Q: What does PBEsol on HSE06 geometries give for Co on La's site in hexagonal La2O3 (space group P-3m1) (charge -2, spin 1, about C1 symmetry, nucleus: La with 7 O at 2.38 to 2.76 Å, 4.78 Å from the atom with the most spin)?
A: The Voronoi atomic spin population ρ is 0.003 electrons.

Task: estimate the r²SCAN on HSE06 geometries result for C on O's site next to C on O's site in HfO2 (space group Pca21) (charge -1, spin 1/2, on the O site with 4 Hf at a mean 2.18 Å and the O site with 4 Hf at a mean 2.18 Å, about C1 symmetry, nucleus: Hf with 6 O at 2.05 to 2.27 Å and 1 C at 2.33 Å, 3.56 Å from the atom with the most spin) (remark: the electron may be partly the host's own).
Answer: Voronoi atomic spin population ρ 0.054 electrons

Task: estimate the DD-PBE0 on HSE06 geometries result for a carbon antisite on the silicon site complexed with fluorine incorporated on the carbon sublattice in 4H-silicon carbide (space group P6$_{3}$mc, No. 186) (4H polytype, charge +2, spin 1/2, on the hexagonal site of Si and the quasi-cubic site of C, about Cs symmetry, nucleus: Si with 4 C at 1.89 to 1.97 Å, 3.16 Å from the atom with the most spin).
Answer: Voronoi atomic spin population ρ 0.035 electrons

Q: What does PBEsol on HSE06 geometries give for S on O's site in monoclinic ZrO2 (space group P21/c) (charge +3, spin 1/2, on the O site with 3 Zr at a mean 2.09 Å, about C1 symmetry, nucleus: S with 1 O at 1.64 Å and 4 Zr at 2.52 to 3.09 Å, part of the defect and with the most spin) (remark: this charge is never the stable one)?
A: The Voronoi atomic spin population ρ is 0.470 electrons.